First-principles data

Task: estimate the DFT-PBEsol result for gallium atoms randomly occupying rhodium lattice sites in Rh (Fm-3m) (concentration of 12.0 per 100 host sites).
Answer: minimum Ga–Ga nearest-neighbor distance 2.71 angstrom, minimum interatomic distance r_min for Ga-Rh pairs 2.57 angstrom and minimum Rh–Rh nearest-neighbor distance 2.62 angstrom